Compound; System; Method; Remark; Ionic polarization from formal charges [μC/cm²]
rutile TiO₂; (100) film clamped to the lattice of IrO2, space group Pnn2, the ideal rutile cell's axes; GGA-PBEsol; "not checked against measurements; the cell is polar, so this may be a frozen ferroelectric's response; undoped rutile TiO2 comes out much too soft"; 47.0
PbSnO₃ crystallized in a perovskite lattice; space group R3c, zero stress, pseudocubic axes with a ≤ b ≤ c; GGA-PBEsol; "not checked against measurements; the cell is polar, so this may be a frozen ferroelectric's response"; 30.8
anatase-phase TiO₂ with 2 La substituted for Ti and 1 O atom removed in a cell of 16 formula units; energetically preferred among sampled configurations, mechanically free, P1 structure, axes a ≤ b of the anatase parent cell; GGA-PBEsol; "not checked against measurements; the anatase cell is partly reconstructed; an anion lies between two sites, so this means little; functionals give different space groups; the cell is polar, so this may be a frozen ferroelectric's response; includes local shifts around the defects"; 15.3
rutile-structured TiO₂ with Ti-site co-substitution of 1 Be and 2 Ta per 16-f.u. supercell; lowest-energy config. found, stress = 0, SG Cm, ideal rutile axes, a ≤ b; GGA-PBEsol; "not checked against measurements; the rutile cell is partly reconstructed; the rutile cell can't hold a distortion that may lower it; the cell is polar, so this may be a frozen ferroelectric's response; undoped rutile TiO2 comes out much too soft; includes local shifts around the defects"; 13.1
periodic stack of TiO₂ and HfO₂ (001) layers sharing one rutile lattice; alternating 3 and 3 cation layers, stress-free, space group Pm, axes of the ideal rutile cell with a ≤ b; GGA-PBEsol; "not checked against measurements; functionals give different space groups; the cell is polar, so this may be a frozen ferroelectric's response; undoped rutile TiO2 comes out much too soft"; 10.0
Ca-doped BaZrO₃ perovskite (4 Ca replacing Ba per 8 f.u.); single SQS realization in space group Pm, no external stress, a ≤ b ≤ c in the pseudocubic frame; r²SCAN+rVV10; "not checked against measurements; the perovskite cell's tilts and polarity may come from its cation order; the cell is polar, so this may be a frozen ferroelectric's response; includes local shifts around the defects"; 7.1
Zr-doped SrTiO₃ perovskite (1 Zr replacing Ti per 4 f.u.); pseudomorphic (001) film on SrVO₃, P4 phase, pseudocubic frame with a ≤ b; GGA-PBEsol; "not checked against measurements; for one orientation of the dopants; the cell is polar, so this may be a frozen ferroelectric's response; omits the quantum motion that keeps real SrTiO3 non-polar; includes local shifts around the defects"; 15.7
rutile TiO2 with 4 Zr for Ti in 8 formula units; one quasi-random cell, stress-free, space group Cm, the ideal rutile cell's axes a ≤ b; LDA; "not checked against measurements; the cell is polar, so this may be a frozen ferroelectric's response; undoped rutile TiO2 comes out much too soft; includes local shifts around the defects"; 7.7
defective SrTiO₃ in the perovskite structure with 1 O vacancy and 2 Ti-site Ga per 8 f.u.; lowest arrangement found, stress-free, space group Pmm2, pseudocubic axes a ≤ b ≤ c; r²SCAN+rVV10; "not checked against measurements; the cell is polar, so this may be a frozen ferroelectric's response; its symmetry isn't settled; omits the quantum motion that keeps real SrTiO3 non-polar; includes local shifts around the defects"; 1.3
SrTiO₃ in the perovskite structure with 1 Ga and 1 F substituting for Ti and O, respectively, per 8 f.u.; lowest in energy of the configurations tested, no applied stress, space group Pm, referred to pseudocubic axes a ≤ b ≤ c; GGA-PBEsol; "not checked against measurements; the cell is polar, so this may be a frozen ferroelectric's response; its symmetry isn't settled; omits the quantum motion that keeps real SrTiO3 non-polar; includes local shifts around the defects"; 11.2
perovskite BaTiO3 with 1 Mg for Ba in 8 formula units; stress-free, space group P4mm, pseudocubic axes a ≤ b ≤ c; r²SCAN+rVV10; "not checked against measurements; the cell is polar, so this may be a frozen ferroelectric's response; includes local shifts around the defects"; 37.8
Ca-doped BaZrO₃ perovskite (2 Ca replacing Ba per 8 f.u.); orthorhombic Pmm2, single special quasirandom structure, stress-free, pseudocubic axes a ≤ b ≤ c; LDA; "not checked against measurements; the perovskite cell's tilts and polarity may come from its cation order; the cell is polar, so this may be a frozen ferroelectric's response; includes local shifts around the defects"; 7.7
rutile TiO₂ with 2 Ti replaced by La and 1 oxygen vacancy in a supercell of 12 formula units; most stable of the configurations tested, unstressed P1 structure, axes as in ideal rutile with a ≤ b; GGA-PBEsol; "not checked against measurements; the rutile cell is probably only metastable; the rutile cell is partly reconstructed; the rutile cell can't hold a distortion that may lower it; an anion lies between two sites, so this means little; the cell is polar, so this may be a frozen ferroelectric's response; undoped rutile TiO2 comes out much too soft; includes local shifts around the defects"; 33.8
Zr-doped CaTiO₃ perovskite (5 Zr replacing Ti per 8 f.u.); one special quasirandom structure, stress-free, space group P1, pseudo-cubic axes ordered a ≤ b ≤ c; GGA-PBEsol; "not checked against measurements; the cell is polar, so this may be a frozen ferroelectric's response; includes local shifts around the defects"; 6.2
zirconium-alloyed rutile TiO₂ containing 1 Zr in place of Ti per 8 formula units; coherent (101) epilayer on SnO₂ substrate, SG P1, ideal rutile crystal axes; GGA-PBEsol; "not checked against measurements; for one orientation of the dopants; the cell is polar, so this may be a frozen ferroelectric's response; undoped rutile TiO2 comes out much too soft; includes local shifts around the defects"; 7.4
anatase-phase TiO₂ with 2 Dy substituted for Ti and 1 O atom removed in a cell of 16 formula units; energetically preferred among sampled configurations, mechanically free, P1 structure, axes a ≤ b of the anatase parent cell; r²SCAN+rVV10; "not checked against measurements; the anatase cell is probably only metastable; functionals disagree on whether it's polar; the cell is polar, so this may be a frozen ferroelectric's response; includes local shifts around the defects"; 3.1
SrTiO₃ crystallized in a perovskite lattice; (111) film clamped to the lattice of BaSnO3, space group Cc, pseudocubic axes a ≤ b ≤ c; GGA-PBEsol; "not checked against measurements; the cell is polar, so this may be a frozen ferroelectric's response; omits the quantum motion that keeps real SrTiO3 non-polar"; 42.1
rutile TiO2 with 1 La for Ti and 1 interstitial Li in 8 formula units; lowest arrangement found, stress-free, space group P1, the ideal rutile cell's axes a ≤ b; r²SCAN+rVV10; "not checked against measurements; the rutile cell is partly reconstructed; the cell is polar, so this may be a frozen ferroelectric's response; undoped rutile TiO2 comes out much too soft; includes local shifts around the defects"; 22.5
perovskite SrTiO3 with 1 La for Sr and 1 Al for Ti in 4 formula units; lowest arrangement found, (001) film at +2% biaxial strain, space group P1, pseudocubic axes a ≤ b; r²SCAN+rVV10; "not checked against measurements; functionals disagree on how polar it is; for one orientation of the dopants; the cell is polar, so this may be a frozen ferroelectric's response; omits the quantum motion that keeps real SrTiO3 non-polar; includes local shifts around the defects"; 8.5
rutile TiO2 with 1 N for O and 1 F for O in 16 formula units; lowest arrangement found, stress-free, space group Fmm2, the ideal rutile cell's axes a ≤ b; LDA; "not checked against measurements; functionals disagree on how polar it is; the cell is polar, so this may be a frozen ferroelectric's response; undoped rutile TiO2 comes out much too soft; includes local shifts around the defects"; 3.7
Zr-doped SrTiO₃ perovskite (1 Zr replacing Ti per 4 f.u.); stress-free, space group P1, pseudocubic axes a ≤ b ≤ c; r²SCAN+rVV10; "not checked against measurements; the cell is polar, so this may be a frozen ferroelectric's response; its symmetry isn't settled; omits the quantum motion that keeps real SrTiO3 non-polar; includes local shifts around the defects"; 11.4
tin-alloyed rutile TiO₂ containing 1 Sn in place of Ti per 8 formula units; (110) layer lattice-matched to SnO₂ by in-plane strain, Cm symmetry, axes labeled as in ideal rutile with a no longer than b; LDA; "not checked against measurements; the cell is polar, so this may be a frozen ferroelectric's response; undoped rutile TiO2 comes out much too soft; includes local shifts around the defects"; 29.9
rutile TiO₂ with 2 Ti replaced by Al and 1 oxygen vacancy in a supercell of 16 formula units; stress-free monoclinic Cm structure, one SQS configuration, indexed on the ideal rutile cell with a ≤ b; LDA; "not checked against measurements; the cell is polar, so this may be a frozen ferroelectric's response; undoped rutile TiO2 comes out much too soft; includes local shifts around the defects"; 2.3
rutile TiO2 with 2 Ga for Ti and 1 O vacancy in 8 formula units; lowest arrangement found, stress-free, space group Cm, the ideal rutile cell's axes a ≤ b; LDA; "not checked against measurements; functionals disagree on whether it's polar; the cell is polar, so this may be a frozen ferroelectric's response; undoped rutile TiO2 comes out much too soft; includes local shifts around the defects"; 12.1
perovskite BaTiO3 with 1 Zr for Ti in 8 formula units; stress-free, space group R3m, pseudocubic axes a ≤ b ≤ c; LDA; "not checked against measurements; the cell is polar, so this may be a frozen ferroelectric's response; includes local shifts around the defects"; 18.3
PbTiO₃ crystallized in a perovskite lattice; space group P4mm, zero stress, pseudocubic axes with a ≤ b ≤ c; GGA-PBEsol; "not checked against measurements; functionals give different forms of the perovskite cell; the cell is polar, so this may be a frozen ferroelectric's response"; 65.4
a (110) superlattice of perovskite SrTiO3 and BaTiO3; 3 and 1 cation planes in turn, stress-free, space group Pm, pseudocubic axes a ≤ b; LDA; "not checked against measurements; functionals disagree on how polar it is; the cell is polar, so this may be a frozen ferroelectric's response; omits the quantum motion that keeps real SrTiO3 non-polar"; 7.3
rutile TiO₂; (110) film clamped to the lattice of RuO2, space group Cmm2, the ideal rutile cell's axes a ≤ b; r²SCAN+rVV10; "not checked against measurements; the cell is polar, so this may be a frozen ferroelectric's response; undoped rutile TiO2 comes out much too soft"; 30.6
coherent periodic TiO₂/ZrO₂ multilayer in the anatase structure with (001)-oriented layers; 1 and 1 cation planes in turn, stress-free, space group C2, the ideal anatase cell's axes a ≤ b; r²SCAN+rVV10; "not checked against measurements; the cell is polar, so this may be a frozen ferroelectric's response"; 10.8
rutile TiO2 with 1 Al for Ti and 1 interstitial H in 8 formula units; lowest arrangement found, (110) film at +2% biaxial strain, space group P1, the ideal rutile cell's axes a ≤ b; r²SCAN+rVV10; "not checked against measurements; the cell is polar, so this may be a frozen ferroelectric's response; undoped rutile TiO2 comes out much too soft; includes local shifts around the defects"; 15.6
anatase TiO₂ supercell of 16 formula units containing 1 substitutional Mg (Ti site) and 1 interstitial Mg; Pmm2 symmetry, lowest in energy of the configurations tested, relaxed at zero stress, axes as in ideal anatase (a ≤ b); LDA; "not checked against measurements; the cell is polar, so this may be a frozen ferroelectric's response; includes local shifts around the defects"; 2.8
rutile TiO₂ with 2 Ti replaced by Al and 1 oxygen vacancy in a supercell of 16 formula units; lowest-energy configuration found, (101) film strained 50% of the way to the SnO₂ lattice, space group P1, ideal rutile axes; GGA-PBEsol; "not checked against measurements; the rutile cell can't hold a distortion that may lower it; for one orientation of the dopants; the cell is polar, so this may be a frozen ferroelectric's response; undoped rutile TiO2 comes out much too soft; includes local shifts around the defects"; 11.2